Simulation summary

At the r2SCAN meta-GGA level, zirconium titanium silicide (ZrTi₃Si₄) (space group Pm, #6) shows a formation energy from the elements of -0.82 eV atom⁻¹.
At the DFT-LDA level, the Mn-Ag compound MnAg (space group R3̄m, #166) (remark: not the ground state; doubtful: it includes the strain energy of another functional's geometry) shows a formation energy from the elements of 0.65 eV atom⁻¹.
According to DFT (PBEsol), lithium lead hafnium selenide (Li₂PbHfSe₄) (space group Pmm2, #25) (at 2 GPa) has a calculated lowest direct bandgap of 0.430 eV.
According to DFT (PBE), Heusler SnCuRh₂ (space group Fm3̄m, #225) has a DOS within ~0.2 eV of EF of 0.401 states/eV per atom and a Fermi-surface average of vF of 5.081 10⁵ m/s.
According to DFT (PBE), Cd₄SSe₂Te (space group P3m1, #156) (-1% (0001) biaxial strain) has a strain-induced change in total energy of 1.589 meV/atom and a mean in-plane normal stress in the tension-positive convention of -0.759 GPa.
According to DFT (PBEsol), RuFe2Pd (space group P4/mmm) (+1.5% biaxial strain in the (100) plane) (remark: not the ground state) has a mean atomic volume of 13.1 Å^3/atom.
According to PW91, hafnium titanium nitride (HfTiN₂) (space group P4/mmm, #123) (+2% (001) biaxial strain) has a calculated bandgap of 0.00 eV.
According to DFT (PBEsol), a freestanding sheet of hafnium vanadium selenide (HfVSe₄) has a magnetic moment per atom of 0.19 μ_B/atom.
According to DFT-LDA, tetragonal GeS₂ (space group I4̄2d, #122) (-1% (110) biaxial strain) has a CBM effective mass of 0.63 mₑ.
According to PET-MAD-S 1.6 (machine-learned potential), AlGa₃N₂Sb₂ (space group Cmm2, #35) has a lowest zone-center optical phonon frequency (negative if imaginary) of -231.9 cm⁻¹.
According to DFT-LDA, tungsten molybdenum sulfide (WMoS₄) (space group P6̄m2, #187) (+2% biaxial (0001) strain at constant perpendicular cell length) has a strain-induced change in total energy of 13.05 meV/atom and a mean in-plane normal stress in the tension-positive convention of 5.965 GPa.
At the DFT (PBE) level, tantalum niobium nitride (TaNbN) (space group P4/nmm, #129) (uniaxial [110] strain of +0.8%) shows a DOS within ~0.2 eV of EF of 0.523 states/eV per atom.